First-principles data

We ran r²SCAN on As on Hf's site in monoclinic HfO2 (P21/c) (net spin 1 μB at charge 0 and 0 μB at charge -1) (remark: one charge is never the lowest (negative U); such values missed their lab check) and found that its emission width at 0 K (electron capture at charge 0) is 0.57 eV.